First-principles data

Formula	System	Method	Remark	Minimum E_seg with respect to an equivalent bulk TiSi₂ site (negative if bound) [eV]
Al substituting for Ti at the (011) twin boundary in C54 TiSi2	0.88 solute atoms per nm², with a the shortest axis and c the longest	RPBE	not checked against measurements	-0.49